Calculated properties

At the PBEsol0 level, SnMgPb3Te5 (R3m, No. 160) shows an average volume per atom of 31.3 Å^3/atom.

At the r2SCAN+rVV10 level, Sn3CaSrO8 (Cm, No. 8) shows an average volume per atom of 14.2 Å^3/atom.

At the r2SCAN meta-GGA level, CaSe2 (C2/c, No. 15) shows an average volume per atom of 25.9 Å^3/atom.

At the GGA-PBEsol level, AgPdSrBa (Amm2, No. 38) shows an average volume per atom of 29.7 Å^3/atom.

At the r2SCAN meta-GGA level, Al3In4As2P5 (R3m, No. 160) shows an average volume per atom of 24.2 Å^3/atom.

At the PET-OMat-S (machine-learned potential) level, delafossite CoPdO2 (under biaxial strain of +1.6% in the (10-10) plane) shows an average volume per atom of 10.7 Å^3/atom.

According to AM05, V2HfC2 (R-3m, No. 166) has an average volume per atom of 11.4 Å^3/atom.

According to AM05, In4Cr (Im-3m, No. 229) has an average volume per atom of 23.2 Å^3/atom.

According to r2SCAN meta-GGA, NiAl4Pb (P4/mmm) has an average volume per atom of 19.1 Å^3/atom.

At the DFT-LDA level, AlInAg2S2Se2 (P1, No. 1) shows an average volume per atom of 23.2 Å^3/atom.

According to optPBE-vdW, PbCa2Te3 (Immm, No. 71) has an average volume per atom of 34.0 Å^3/atom.

According to SevenNet-l3i5 (machine-learned potential), InLaF6 (R-3, No. 148) has an average volume per atom of 21.3 Å^3/atom.

According to PET-OMAD-S (machine-learned potential), Au3Na2KP2 (R-3m, No. 166) has an average volume per atom of 22.7 Å^3/atom.

According to DFT-LDA, CoCa3C4 (C2/m, No. 12) (under biaxial strain of +1% in the (100) plane) has an average volume per atom of 14.6 Å^3/atom.

According to r2SCAN meta-GGA, LiLa2CuO2S2 (P-4m2) has an average volume per atom of 17.1 Å^3/atom.

According to PET-OMat-S (machine-learned potential), Ag2SrTe2 (Fmmm, No. 69) has an average volume per atom of 28.2 Å^3/atom.